We ran r2SCAN+rVV10 on trigonal TiWS2Te2 [P3m1, trigonal] and found that its average volume per atom is 22.5 Å^3/atom. We ran QSGW on ZnO [F-43m] (+2.4% uniaxial strain along [001], other dimensions held) and found that its theoretical VBM–CBM gap is 3.75 eV. When unstrained ZnO (zinc blende, F-43m) is measured, the band gap is 3.27 eV. We ran DFT-LDA on YHfIr2 [P4/mmm] and found that its average volume per atom is 17.8 Å^3/atom. When FeCo3Sn8 [P422] is calculated with DFT (PBEsol), the longitudinal acoustic velocity (polycrystalline average) is 4.756 km/s, the transverse sound velocity vt of the polycrystalline aggregate is 2.677 km/s and the θD from elastic constants is 340.1 K. We ran revTPSS on hexagonal HfRhP [P-62m, hexagonal] (constrained to the TaRhP lattice) and found that its DOS near EF (about ±0.2 eV) is 0.503 states/eV per atom. We ran HSE06 hybrid DFT on CuHg2AlS4 [I-4] and found that its heat of formation is -0.59 eV/atom. When rhombohedral Sn3Ge4S3Se4 [R3m, rhombohedral] is calculated with DFT-LDA, the average volume per atom is 22.0 Å^3/atom. When trigonal Ca2SnS3 [P-3m1, trigonal] is calculated with optB88-vdW, the electron effective mass m* is 0.34 m0.